First-principles data

| crystal | symmetry | system | theory | remark | result |
|---|---|---|---|---|---|
| (001)-oriented ZnCuAgSiTe4 surface | I-4 | terminated by Ag (out of AgCu), with 2 Te beneath, from the bulk band edges | r2SCAN+rVV10 | - | CBM depth below vacuum 3.95 eV |
| Ni13La3B2 | P6/mmm | - | r2SCAN meta-GGA | - | net magnetic moment μ 0.00 μ_B/atom |
| (10-11)-oriented PtCa4O6 surface | R-3c | Ca-terminated, with O beneath and, on the other side, O-terminated, with 2 Ca beneath | r2SCAN meta-GGA | - | surface energy γ̄ (mean of top and bottom surfaces) 1.32 J m-2; occupied surface-state energy relative to the VBM 0.32 eV; depth of empty surface states below the conduction band minimum 1.48 eV; mean direction-averaged surface stress (tensile positive) 0.7 N/m |
| low quartz (silicon(IV) oxide) | - | fluorine–boron complex (F_i–B_Si) | PBE0 | B_Si–F_i(0) can rearrange into a lower defect; B_Si–F_i can rearrange into a lower defect; F_i can rearrange into a lower defect | complex binding energy (energy released on pairing) for B_Si (q = 0) + F_i (q = 0) ⇌ (B_Si–F_i) (q = 0) 2.61 eV |
| C2H2F3KO4S | P21/c | (101) surface, ending in F (out of KHSF) over C (out of COF), half a plane of F, OF (out of COF), H, C, 2 O, O, KHSF, KHS (out of KHSF) and O, from the bulk band edges | r2SCAN+rVV10 | - | CBM depth below vacuum 0.98 eV |
| stannite-type SnHgCu2Te4 | - | aluminum substitutional on tin (Al_Sn), at the chemical potential limit most favorable to the defect | r2SCAN+rVV10 with HSE06 band edges | - | E_f(q = 0, EF = E_VBM) 0.31 eV; E_f(q = -1, EF = E_VBM) 0.33 eV |
| Ti3Ge | I-4 | dilute limit of Ga doping | r2SCAN meta-GGA | it replaces Ge | ΔH_soln (at solute saturation) 0.28 eV; ΔV 1.4 Å³ per solute atom |
| ZnNi3La3 | Cmcm | dilute limit of In doping | r2SCAN meta-GGA | it replaces Zn | ΔH_soln (at solute saturation) 0.80 eV; ΔV 10.2 Å³ per solute atom |
| Zr5Pt0.75Sb2.25 | P63/mcm | random substitutional alloy | r2SCAN meta-GGA | - | average volume per atom 22.0 Å³ per atom |
| Cs2Li3GaO4 | Ibam | (001) surface, ending in half a plane of Cs over 2 O | r2SCAN meta-GGA | - | outward shift δz of outer Cs atoms with respect to mid-slab -0.36 Å |
| Mg2InSbN4 | Pmn21 | interstitial H, in the growth that favours it most | r2SCAN with HSE06 band edges | - | E_form (EF at midgap) 0.34 eV |
| CsOH·2H2O | Pca21 | cesium interstitial (Cs_i), at the chemical potential limit most favorable to the defect | r2SCAN with HSE06 band edges | - | E_form (EF at midgap) 1.48 eV |
| (001)-oriented SnCaBa2S4 surface | P2/m | terminated by a half layer of BaSn, with S beneath | r2SCAN+rVV10 | - | average surface stress (fxx + fyy)/2 (positive in tension) 0.2 N/m |
| monoclinic hafnium(IV) oxide | - | magnesium–fluorine complex (Mg_Hf–F_O) | HSE06 hybrid DFT | - | complex binding energy (energy released on pairing) for EF = Ev + Eg/2 1.04 eV; complex binding energy (energy released on pairing) for n-type limit, EF = Ec 0.83 eV; complex binding energy (energy released on pairing) for neutral defects 4.67 eV |
| D03 WTa3 | - | Ta_W + W_Ta antisite pair, charge: 0 | r2SCAN meta-GGA | - | E_f (close antisite pair) -0.08 eV |
| ZnSe | - | Na migration by the interstitial mechanism, zinc-blende, charge +1 | RPA+ on r2SCAN's orbitals | this method missed its lab check | migration barrier in all three dimensions 0.95 eV |
| Ba3(AsO4)2 | R-3m | - | r2SCAN meta-GGA | - | calculated Eg (direct) 5.38 eV |
| (110)-oriented Ni5O8 surface | C2/m | O-terminated, with O and Ni beneath | r2SCAN+U | - | depth of empty surface states below the conduction band minimum 0.73 eV; average surface stress (fxx + fyy)/2 (positive in tension) 1.1 N/m |
| (100)-oriented Fe11Si surface | Cmmm | Fe11Si-terminated, with Fe11Si beneath | r2SCAN meta-GGA | - | average surface stress (fxx + fyy)/2 (positive in tension) 1.9 N/m |
| CuCaAs | P63/mmc | copper-on-calcium antisite defect (Cu_Ca), at the chemical potential limit most favorable to the defect | r2SCAN with HSE06 band edges | - | E_form (EF at midgap) 0.42 eV |
| Cd3Se2S | Cc | interstitial H, in the growth that favours it most | r2SCAN+rVV10 with HSE06 band edges | further charges may be stable | E_form (EF at midgap) 1.29 eV |
| GeVTe3 | P-1 | - | HSE06 hybrid DFT | - | calculated monolayer band gap 1.16 eV |
| C11H16Cl3N5Pd | P-1 | vacant nitrogen site (Va_N), Wyckoff 2i, x = 0.1, y = 0.8, z = 0.45, at equilibrium with the decomposition phases | r2SCAN+rVV10 with HSE06 band edges | - | E_f(q = +1, EF = E_VBM) 0.83 eV; E_f(q = 0, EF = E_VBM) 1.73 eV; E_f(q = -1, EF = E_VBM) 4.97 eV |
| (-211)-oriented ordered Ge0.1875Si0.8125 surface | P1 | GeSi7-terminated, with Ge2Si6 beneath and, on the other side, Ge2Si6-terminated, with GeSi7 beneath | r2SCAN meta-GGA | - | surface energy γ̄ (mean of top and bottom surfaces) 1.58 J m-2; mean direction-averaged surface stress (tensile positive) 0.4 N/m |